Calculated properties

[r2SCAN] CsRbSnI6 (F-43m), Fe substituting for Sn, 1 in 4: substitutional energy = 1.47 eV
[HSE06] SnNaBr₃, S_{Br} (next to 3 Na and 3 Sn) in a sheet, sublattice concentration 1/12: substitutional energy = 1.98 eV
[rSCAN] cubic MnMoWV (F4̄3m), Sb_{V}, sublattice concentration 1/8 (remark: doubtful: it includes the strain energy of another functional's geometry): substitutional energy = -0.10 eV
[PBEsol] orthorhombic SnAuScS₂Se (Cmcm), As_{Se}, sublattice concentration 1/6: substitutional energy = 1.35 eV